Calculated properties

We ran r2SCAN on Hf$_{3}$Zr$_{2}$TiAg$_{6}$ (Cmm2) and found that its Ti–neighbour distance averaged over the 14 closest atoms is 3.126 Å.